Simulation summary

Formula	Symmetry	Functional	Cell volume per atom [Å3/atom]
AgCu5Si	P4/mmm	DFT (PBEsol)	13.1